Simulation summary

| compound | space group | case | theory | result |
|---|---|---|---|---|
| Na4RuIrO6 | C2 | - | MACE-MPA-0 (machine-learned potential) | wavenumber of the lowest-lying optical phonon at the Brillouin zone centre (negative if imaginary) 101.6 cm-1 |
| ZnSiN2 | P3m1 | - | optB88-vdW | hole effective mass (harmonic mean over directions) 0.614 mₑ; shear modulus (VRH average) 91.50 GPa; Young's modulus (Voigt–Reuss–Hill average) 231.2 GPa; elastic tensor component C11 290.5 GPa; elastic tensor component C12 104.2 GPa |
| NiFe7 | C2/m, No. 12 | +2% (001) biaxial strain | DFT-LDA | net magnetic moment μ 1.9 Bohr magnetons per atom |
| InGaSe2 | - | sheet, +2.25% biaxial strain in its plane | r²SCAN | strain energy per atom 8.013 meV per atom; mean in-plane stress (σxx + σyy)/2 (negative in compression) 1.721 N/m |
| cinnabar mercury telluride | P3121, No. 152 | - | PW91 | wavenumber of the lowest-lying optical phonon at the Brillouin zone centre (negative if imaginary) 32.91 cm-1 |
| Ga4PAs2Sb | Pmm2, No. 25 | - | MACE-MPA-0 (machine-learned potential) | wavenumber of the lowest-lying optical phonon at the Brillouin zone centre (negative if imaginary) 58.11 cm-1 |
| HfZr3S8 | P-4m2 | - | r²SCAN | electron band mass 0.20 mₑ |
| SnSiO4 | C2 | - | HSE06@PBE | calculated E_gap 4.8 eV |